Ag(111) on Sr-ended SrMoO3(001) (cubic perovskite structure) by r2SCAN+rVV10 → interlayer distance at the interface 3.08 Å
YLF (YLiF4), electron transport by HSE06 + SOC → maximum S²σ/τ at 300 K 3.3 ×10¹⁰ W/(m K² s), maximum S²σ/τ at 600 K 7.9 ×10¹⁰ W/(m K² s), maximum S²σ/τ at 900 K 13 ×10¹⁰ W/(m K² s)